crystal	space group	case	theory	remark	result
cubic NbC (niobium(IV) carbide)	Fm-3m	Si dissolved, chemical potentials bounded by the elemental phases or spontaneous vacancy formation, competing compounds not considered	optB86b-vdW on r2SCAN geometries	the same calculation in r2SCAN missed its lab check; this route is in doubt	equilibrium activation energy of diffusion by Nb vacancies, from its most stable site (Nb-rich) 7.44 eV; equilibrium activation energy of diffusion by C vacancies, from its most stable site (Nb-rich) 3.41 eV; equilibrium activation energy of diffusion by Nb vacancies, from its most stable site (C-rich) 7.31 eV; equilibrium activation energy of diffusion by C vacancies, from its most stable site (C-rich) 3.79 eV
NbSi2	P6222	dissolved Y, rich limits set by the pure elements or spontaneous vacancies, ignoring other compounds	RPBE on r2SCAN geometries	the same calculation in r2SCAN missed its lab check; this route is in doubt	equilibrium activation energy of diffusion by Nb vacancies, from its most stable site (Nb-rich) 7.86 eV; equilibrium activation energy of diffusion by Nb vacancies, from its most stable site (Si-rich) 6.28 eV